Computed values

With HSE06 hybrid DFT, we obtain for a (110)-oriented tetragonal Mn2FePtNi2 surface [P4mm, #99] (7.7 Å thin film) a theoretical band gap of 0.0 eV.
With rVV10, we obtain for a sheet of BiSbSeTe2 [Cm] (2 layers) (remark: doubtful) an E_vac − E_VBM of 5.1 eV.